Formula & Case & Method & Remark & Segregation energy at the most stable site, relative to a substitutional site in bulk Al3Sc (negative = favorable segregation) [eV] \\
\hline
Mn_Sc at the Σ5 (310)[001] STGB in L1₂ Al3Sc & A = 1.06 nm² per solute & r2SCAN meta-GGA & not checked against measurements & -0.40 \\
P_Al substitutional defect at the coincidence interface between Al3Sc(111) and O-terminated SiO2(0001) (α-quartz) & area per solute 0.87 nm², supercell with 3:4 surface cells, rotation angle 30°, in-plane strains in SiO2 of 1.7% and 1.7% & r2SCAN meta-GGA & not checked against measurements; an idealized interface, with no sites tried inside the SiO2; the partner has distorted; a lower structure may exist & -1.95 \\